formula	symmetry	functional	volume [Å³/atom]
Al8IrNi2Rh4Ru	Imm2, orthorhombic	SOGGA	12.8